Crystal; Space group; Case; Functional; Remark; Result
HF adsorbed on Al-terminated γ-TiAl(110) precovered with 21.2 F per nm²; -; cell cross-section 1.37 nm^2; rev-vdW-DF2; "this method missed its lab check on clean surfaces; the surface itself rearranges; an adsorbed state may be short-lived; the layer has a lower arrangement that the search missed; may include a further rebuilding of the surface; the layer is metastable"; adsorption energy E_ads (negative = bound) -0.51 eV
ferroelectric orthorhombic HfO2; -; F-Sr pair (F_O–Sr_Hf), charge 0, spin 1/2, on the O site with 3 Hf at a mean 2.10 Å, about C1 symmetry, nucleus: Hf with 7 O at 2.01 to 2.33 Å, 2.08 Å from the atom with the most spin; DFT-HSE06; "this charge is never the stable one; the electron may be partly the host's own"; "integrated spin magnetization in the atom's Voronoi volume -0.012 electrons; s contribution to the site's PAW-sphere spin magnetisation -0.001 electrons; p contribution to the site's PAW-sphere spin magnetisation -0.001 electrons; d-projected spin magnetization within the atom's PAW sphere -0.011 electrons"
ordered Hf0.5Zr0.5O2; Pc, no. 7; La-N pair (La_Hf–N_O), polar o-phase, (001) planes stacked Hf/Zr/Hf/Zr, q = 0, O site with 2 × d(Hf–O) of 2.12–2.24 Å and 2 × d(Zr–O) of 2.15–2.26 Å; DFT-r2SCAN; such values missed their lab check, which had only other elements; "initial-state Zr 3d BE shift vs. pristine bulk (one atom, 2.7 Å from defect center) -0.32 eV; initial-state Zr 3d BE shift vs. pristine bulk (one atom, 2.9 Å from defect center) 0.03 eV; initial-state Zr 3d BE shift vs. pristine bulk (one atom, 5.1 Å from defect center) 0.59 eV"
bare Al(111) surface; -; "surface Al atom (bonded to 6 Al, and to N of the adsorbate; 0.4 Å above the adsorbate-free surface's top heavy atom; one of 3 alike) beside reacted Sn(NMe2)4 (split into C6H18N3Sn (on Al) and C2H6N (on Al)), adsorbate coverage of 0.91 per nm²"; PBEsol ΔSCF on r2SCAN+rVV10 geometries; "its lab check passed, but had no case like this; other products may be lower"; "Al 2p3/2 core-level binding energy relative to E_F (calibrated against one experimental peak) 72.85 eV; Al 2p3/2 chemical shift referenced to the substrate's own Al 2p3/2 line 0.21 eV"